Calculated properties

Crystal; System; Method; Remark; Result
gas-phase ligand exchange Ti(N(CH3)2)4 + BH3 → TiH(N(CH3)2)3 + BH2N(CH3)2; -; ωB97M-V//ωB97X-D3(BJ); -; "Eckart tunnelling factor κ at 100 °C for the highest TS 1; Eckart tunnelling factor κ at 200 °C for the highest TS 1; Eckart tunnelling factor κ at 300 °C for the highest TS 1; Eckart tunnelling factor κ at 400 °C for the highest TS 1"
gas-phase oxidative addition MoCp(CO)(NO) + CH3CH2I → Mo(C2H5)CpI(CO)(NO); -; ωB97M-V//ωB97X-D3(BJ) (ωB97X-V for some structures); -; "Eckart tunnelling factor κ at 100 °C for the highest TS 1.1; Eckart tunnelling factor κ at 200 °C for the highest TS 1.1; Eckart tunnelling factor κ at 300 °C for the highest TS 1.1; Eckart tunnelling factor κ at 400 °C for the highest TS 1"
Ta((CH3)3CN)(N(CH3)2)3 + H2O → Ta((CH3)3CNH)(N(CH3)2)3(OH) addition channel in the gas phase; -; ωB97M-V//ωB97X-D3(BJ); -; "Eckart tunnelling factor κ at 100 °C for the highest TS 2.9; Eckart tunnelling factor κ at 200 °C for the highest TS 2; Eckart tunnelling factor κ at 300 °C for the highest TS 1.6; Eckart tunnelling factor κ at 400 °C for the highest TS 1.4"
IrCl3 + Si2H6 → Ir(SiH3)Cl2 + SiH3Cl (silylation, gas phase); -; ωB97M-V//ωB97X-D3(BJ); -; "Eckart tunnelling factor κ at 100 °C for the highest TS 1; Eckart tunnelling factor κ at 200 °C for the highest TS 1; Eckart tunnelling factor κ at 300 °C for the highest TS 1; Eckart tunnelling factor κ at 400 °C for the highest TS 1"
gas-phase reaction Si(CH3)3(N(CH3)2) + Si(OOH)(OSiH3)3 → Si(CH3)3(OOSi(OSiH3)3) + HN(CH3)2; "second reactant: a molecular model of a hydroperoxide; surface modeled: silica"; ωB97M-V//ωB97X-D3(BJ); -; "Eckart tunnelling factor κ at 100 °C for the highest TS 1; Eckart tunnelling factor κ at 200 °C for the highest TS 1; Eckart tunnelling factor κ at 300 °C for the highest TS 1; Eckart tunnelling factor κ at 400 °C for the highest TS 1"
abstraction reaction Nb(CH3O)5 + H → Nb(CH3O)4(HCHO) + H2 in the gas phase; -; ωB97M-V//ωB97X-D3(BJ); -; "Eckart tunnelling factor κ at 100 °C for the highest TS 3; Eckart tunnelling factor κ at 200 °C for the highest TS 2; Eckart tunnelling factor κ at 300 °C for the highest TS 1.6; Eckart tunnelling factor κ at 400 °C for the highest TS 1.4"
the gas-phase reaction MoCl5 + Si(OH)(NH2)3 → Mo(OSi(NH2)3)Cl4 + HCl; "second reactant: a molecular model of a silanol on nitride; surface modeled: silicon nitride"; ωB97M-V//ωB97X-D3(BJ); -; "Eckart tunnelling factor κ at 100 °C for the highest TS 1; Eckart tunnelling factor κ at 200 °C for the highest TS 1; Eckart tunnelling factor κ at 300 °C for the highest TS 1; Eckart tunnelling factor κ at 400 °C for the highest TS 1"
gas-phase ligand exchange Ir(C2H4)2Cp + AlH3 → IrH(C2H4)2 + AlH2Cp; -; ωB97M-V//ωB97X-D3(BJ); -; "Eckart tunnelling factor κ at 100 °C for the highest TS 1; Eckart tunnelling factor κ at 200 °C for the highest TS 1; Eckart tunnelling factor κ at 300 °C for the highest TS 1; Eckart tunnelling factor κ at 400 °C for the highest TS 1"
ScBr3 + Si2H6 → Sc(SiH3)Br2 + SiH3Br (silylation, gas phase); -; ωB97M-V//ωB97X-D3(BJ); -; "Eckart tunnelling factor κ at 100 °C for the highest TS 1; Eckart tunnelling factor κ at 200 °C for the highest TS 1; Eckart tunnelling factor κ at 300 °C for the highest TS 1; Eckart tunnelling factor κ at 400 °C for the highest TS 1"
gas-phase oxygen transfer Ru(C2H5)Cp(CO) + N2O → RuO(C2H5)Cp(CO) + N2; -; ωB97M-V//ωB97X-D3(BJ); -; "Eckart tunneling correction factor for the highest transition state on the singlet pathway at 100 °C 1.8; Eckart tunneling correction factor for the highest transition state on the singlet pathway at 200 °C 1.4; Eckart tunneling correction factor for the highest transition state on the singlet pathway at 300 °C 1.3; Eckart tunneling correction factor for the highest transition state on the singlet pathway at 400 °C 1.2"
gas-phase oxygen transfer Ru(tmm)(CO)2 + N2O → RuO(tmm)(CO)2 + N2; tmm: trimethylenemethane; ωB97M-V//ωB97X-D3(BJ); -; "Eckart tunneling correction factor for the highest transition state on the singlet pathway at 100 °C 1.5; Eckart tunneling correction factor for the highest transition state on the singlet pathway at 200 °C 1.3; Eckart tunneling correction factor for the highest transition state on the singlet pathway at 300 °C 1.2; Eckart tunneling correction factor for the highest transition state on the singlet pathway at 400 °C 1.1"
gas-phase addition Mo((CH3)3CN)2(N(CH3)2)2 + NH3 → Mo((CH3)3CNH)((CH3)3CN)(N(CH3)2)2(NH2); -; ωB97M-V//ωB97X-D3(BJ); -; "Eckart tunnelling factor κ at 100 °C for the highest TS 4.6; Eckart tunnelling factor κ at 200 °C for the highest TS 2.4; Eckart tunnelling factor κ at 300 °C for the highest TS 1.8; Eckart tunnelling factor κ at 400 °C for the highest TS 1.5"
the gas-phase ligand exchange PtF6 + AlCl3 → PtClF5 + AlCl2F; -; ωB97M-V//ωB97X-D3(BJ); -; "Eckart tunnelling factor κ at 100 °C for the highest TS 1; Eckart tunnelling factor κ at 200 °C for the highest TS 1; Eckart tunnelling factor κ at 300 °C for the highest TS 1; Eckart tunnelling factor κ at 400 °C for the highest TS 1"
gas-phase oxidative addition Rh(MeCp) + Si2H6 → Rh(MeCp)(SiH3)2; -; ωB97M-V//ωB97X-D3(BJ); -; "Eckart tunneling coefficient at the highest-lying TS of the triplet channel at 100 °C 1; Eckart tunneling coefficient at the highest-lying TS of the triplet channel at 200 °C 1; Eckart tunneling coefficient at the highest-lying TS of the triplet channel at 300 °C 1; Eckart tunneling coefficient at the highest-lying TS of the triplet channel at 400 °C 1"
the gas-phase reaction Hf(N(CH3)2)3Cp + cyclo[NHSiH2NHSiH2] → Hf(cyclo[NSiH2NHSiH2])(N(CH3)2)3 + CpH; "second reactant: a molecular model of a silazane ring of two Si; surface modeled: silicon nitride"; ωB97M-V//ωB97X-D3(BJ); -; "Eckart tunnelling factor κ at 100 °C for the highest TS 3.4; Eckart tunnelling factor κ at 200 °C for the highest TS 2; Eckart tunnelling factor κ at 300 °C for the highest TS 1.6; Eckart tunnelling factor κ at 400 °C for the highest TS 1.4"
gas-phase reaction SiCl(CH3)3 + Si(NH2)4 → Si(CH3)3(NHSi(NH2)3) + HCl; "second reactant: a molecular model of an amino group; surface modeled: silicon nitride"; ωB97M-V//ωB97X-D3(BJ); -; "Eckart tunnelling factor κ at 100 °C for the highest TS 1; Eckart tunnelling factor κ at 200 °C for the highest TS 1; Eckart tunnelling factor κ at 300 °C for the highest TS 1; Eckart tunnelling factor κ at 400 °C for the highest TS 1"
bimolecular gas-phase exchange BF3 + BCl3 → BClF2 + BCl2F; -; ωB97M-V//ωB97X-D3(BJ); -; "Eckart tunnelling factor κ at 100 °C for the highest TS 1; Eckart tunnelling factor κ at 200 °C for the highest TS 1; Eckart tunnelling factor κ at 300 °C for the highest TS 1; Eckart tunnelling factor κ at 400 °C for the highest TS 1"
the gas-phase oxidative addition Rh(Me-amd)(CO) + H2O → RhH(Me-amd)(OH)(CO); Me-amd: N,N'-dimethylacetamidinate; ωB97M-V//ωB97X-D3(BJ); -; "Eckart tunnelling factor κ at 100 °C for the highest TS 2; Eckart tunnelling factor κ at 200 °C for the highest TS 1.5; Eckart tunnelling factor κ at 300 °C for the highest TS 1.3; Eckart tunnelling factor κ at 400 °C for the highest TS 1.2"
bimolecular gas-phase exchange SnCl4 + Al(C2H5)3 → Sn(C2H5)Cl3 + Al(C2H5)2Cl; -; ωB97M-V//ωB97X-D3(BJ); -; "Eckart tunnelling factor κ at 100 °C for the highest TS 1; Eckart tunnelling factor κ at 200 °C for the highest TS 1; Eckart tunnelling factor κ at 300 °C for the highest TS 1; Eckart tunnelling factor κ at 400 °C for the highest TS 1"
gas-phase reaction Si(CH3)3(NHSi(CH3)3) + Si(CH3)(OSiH3)3 → Si(CH3)4 + Si(CH3)3(NHSi(OSiH3)3); "second reactant: a molecular model of a methyl; surface modeled: a low-k organosilicate"; ωB97M-V//ωB97X-D3(BJ); -; "Eckart tunnelling factor κ at 100 °C for the highest TS 1.1; Eckart tunnelling factor κ at 200 °C for the highest TS 1; Eckart tunnelling factor κ at 300 °C for the highest TS 1; Eckart tunnelling factor κ at 400 °C for the highest TS 1"
bimolecular gas-phase exchange SnCl4 + SiH2Cl2 → SnHCl3 + SiHCl3; -; ωB97M-V//ωB97X-D3(BJ); -; "Eckart tunnelling factor κ at 100 °C for the highest TS 1; Eckart tunnelling factor κ at 200 °C for the highest TS 1; Eckart tunnelling factor κ at 300 °C for the highest TS 1; Eckart tunnelling factor κ at 400 °C for the highest TS 1"
gas-phase reaction HfCpCl3 + Si(OCH3)(OSiH3)3 → Hf(CH3O)Cl3 + Si(OSiH3)3(cyclo[CHCHCHCHCH]); "second reactant: a molecular model of a methoxy group; surface modeled: silica"; ωB97M-V//ωB97X-D3(BJ); another of the model's groups binds in the highest saddle, which may lie too low; "Eckart tunnelling factor κ at 100 °C for the highest TS 1; Eckart tunnelling factor κ at 200 °C for the highest TS 1; Eckart tunnelling factor κ at 300 °C for the highest TS 1; Eckart tunnelling factor κ at 400 °C for the highest TS 1"
gas-phase reaction WF6 + Si(OH)(CH3)(OSiH3)2 → W(OSi(CH3)(OSiH3)2)F5 + HF; "second reactant: a molecular model of a silanol beside a methyl; surface modeled: a low-k organosilicate"; ωB97M-V//ωB97X-D3(BJ); -; "Eckart tunnelling factor κ at 100 °C for the highest TS 1.1; Eckart tunnelling factor κ at 200 °C for the highest TS 1.1; Eckart tunnelling factor κ at 300 °C for the highest TS 1; Eckart tunnelling factor κ at 400 °C for the highest TS 1"
gas-phase reaction Mo(cyclo[CH2CHCHCHCHCHCH])(CO)2 + Si(NH2)4 → MoH(cyclo[CH2CHCHCHCHCHCH])(NHSi(NH2)3)(CO)2; "second reactant: a molecular model of an amino group; surface modeled: silicon nitride"; ωB97M-V//ωB97X-D3(BJ); -; "Eckart tunnelling factor κ at 100 °C for the highest TS 1.5; Eckart tunnelling factor κ at 200 °C for the highest TS 1.3; Eckart tunnelling factor κ at 300 °C for the highest TS 1.2; Eckart tunnelling factor κ at 400 °C for the highest TS 1.1"